DFT results

Calculations on the Mössbauer hyperfine parameters of 193Ir in Hf6Rh5Ir (Immm) with r2SCAN yield a quadrupolar splitting for Ir of -0.11 mm/s.

Calculations on holes in Ba3Te4O11 (P-1) with r2SCAN+SOC (remark: The holes are so heavy that they may hop rather than move in bands, which the calculation assumes) yield a peak relaxation-time-normalized power factor at 300 K of 4.1 ×10¹⁰ W/(m K² s), a peak relaxation-time-normalized power factor at 600 K of 4.0 ×10¹⁰ W/(m K² s) and a peak relaxation-time-normalized power factor at 900 K of 3.6 ×10¹⁰ W/(m K² s).

Calculations on Ba6RhS (R-3) with r2SCAN yield a V_zz at the Ba nucleus of -12.2 ×10²¹ V/m², an EFG asymmetry parameter η at the Ba site of 0.19, an absolute value of the nuclear quadrupole coupling constant of barium of 69.7 MHz, a highest NQR transition frequency for Ba of 35.1 MHz, a V_zz at the Rh nucleus of -0.68 ×10²¹ V/m² and an EFG asymmetry parameter η at the Rh site of 0.00.

Calculations on a Cl atom occupying an O lattice site in TiGe2O6 (C2/c) (site 8f at 0.13 0.48 0.94, in the growth that favours it most) with r2SCAN with HSE06 band edges (remark: further charges may be stable) yield a defect formation energy at mid-gap of 0.33 eV.

With r2SCAN+U, we obtain for Y2CoFeO6 (C2/m) a volume per atom of 10.8 Å3/atom.

Calculations on BaSnAs2 (I4/mcm) with r2SCAN+rVV10 yield a V_zz at the Sn nucleus of -1.56 ×10²¹ V/m² and an EFG asymmetry parameter η at the Sn site of 0.00.

Calculations on Sm3Ga (Pm-3m) with r2SCAN yield an E_above_hull of 87 meV per atom.

With r2SCAN, we obtain for BaAl2GeS6 (P1) a Ba root mean square displacement (1D RMSD) at 298 K of 0.151 Å, an Al root mean square displacement (1D RMSD) at 298 K of 0.100 Å, a Ge root mean square displacement (1D RMSD) at 298 K of 0.096 Å and a S root mean square displacement (1D RMSD) at 298 K of 0.109 Å.

Calculations on Zr2NiPt (P2_1/m) with r2SCAN yield a V_zz at the Pt nucleus of 29.4 ×10²¹ V/m² and an EFG asymmetry parameter η at the Pt site of 0.40.

With r2SCAN+SOC, we obtain for CsLiMnS2 (I-4m2) a m_orb(Mn) for M ∥ c of 0.007 Bohr magnetons and an orbital magnetic moment of manganese with spins along [1 −1 0] of 0.006 Bohr magnetons.

Calculations on BaIn4 (P-1) with r2SCAN yield an elastic modulus c35 of 0.3 GPa.

Calculations on CoPtAsO6 (P-31c) with HSE06 yield a max abs(m) in Co atomic spheres of 3.20 Bohr magnetons and a max abs(m) in O atomic spheres of 0.12 Bohr magnetons.